With rigid-ion Morse (force field), we obtain for the magnesium zinc oxide MgZn2O3 (Cm) (+2% (010) biaxial strain) an E(ε) − E(0) of 4.565 meV atom⁻¹ and a mean in-plane stress (negative in compression) of 3.255 GPa.

With HSE06, we obtain for Gd2OSe2 (Pnma) a theoretical band gap Eg of 2.31 eV.

With PBE, we obtain for the niobium sulfide Nb2S5 (P2/m) an average volume per atom of 25.3 Å3/atom.

Calculations on a freestanding sheet of In6Se5S (uniaxially strained by +2% along a shortest lattice vector) with HSE06 yield a theoretical band gap Eg of 2.20 eV.

With PET-OMat-S (machine-learned potential), we obtain for the molybdenum iron sulfide Mo4FeS8 (F-43m) a Hill-averaged shear modulus GH of 25.13 GPa, an E_Hill of 68.83 GPa, a second-order elastic constant C11 of 111.4 GPa, a second-order elastic constant C12 of 75.82 GPa, a second-order elastic constant C44 of 31.66 GPa and a ν (Hill average) of 0.369.

With PBEsol, we obtain for Sc2Cu2S3Se (C2) (P = 1 GPa) an average volume per atom of 20.7 Å3/atom.

Calculations on AuAg3In (R3m) with PBEsol yield a heat of formation of 0.02 eV atom⁻¹.

With optB88-vdW, we obtain for HfTiS4 (P-3m1) (+1.2% uniaxial strain along [0001]) a harmonic average of the effective mass of holes over crystal directions of 0.300 m_e, an E(ε) − E(0) of 0.402 meV atom⁻¹ and a σ_uniaxial (tensile > 0) of 0.484 GPa.